First-principles data

Q: What does r²SCAN give for BaIrAlO₆ (112̄0) in P312 (slab thickness = 5.1 Å)?
A: The electron affinity χ is 5.04 eV.

Q: What does HISS give for the (0001) surface of YLuO3 in R-3 (19.8 Å film)?
A: The electron affinity χ is 0.77 eV.

Task: estimate the HSE06 result for bismuth(III) oxide (010) in Pbcn (slab thickness = 5.2 Å).
Answer: electron affinity χ 1.66 eV

Q: What does vdW-DF2 give for the (010) surface of Ga2AlPAs2 in Imm2 (7.9 Å film)?
A: The electron affinity χ is 4.03 eV.

Q: What does GGA-PBEsol give for Rb₂AgRhCl₆ (112̄0) in P3̄m1 (slab thickness = 10.4 Å) (remark: doubtful: this method may have relaxed the cell to another structure than the given one)?
A: The electron affinity χ is 4.16 eV.

Q: What does vdW-DF2 give for ordered Li₂S₀.₅Se₀.₅ (101) in P4/mmm (slab thickness = 6.7 Å)?
A: The electron affinity χ is 2.03 eV.

Task: estimate the GGA-PBEsol result for Tl₂Pb₂Se₃ (110) in C2/m (slab thickness = 12.4 Å).
Answer: electron affinity χ 3.83 eV

Q: What does HSE06 give for the (010) surface of Si in P21/m (11.5 Å film, hydrogen-capped)?
A: The electron affinity χ is 3.14 eV.

Task: estimate the HISS result for the (10-10) surface of Rb2LiCrBr6 in P-3m1 (18.9 Å film).
Answer: electron affinity χ 3.35 eV

Task: estimate the GGA-PBEsol result for the (100) surface of Li2SrGeS4 in I-42m (6.5 Å film).
Answer: electron affinity χ 3.74 eV

Task: estimate the GGA-PBEsol result for Rb₂VCl₃F (100) in Immm (slab thickness = 8.4 Å) (remark: not the ground state).
Answer: electron affinity χ 2.17 eV

Q: What does HISS+SOC give for the (100) surface of CdHg2SeTe2 in Imm2 (11.3 Å film)?
A: The electron affinity χ is 4.32 eV.